Nb6VAl (Pm-3) by GGA-PBEsol -> bulk modulus 180 GPa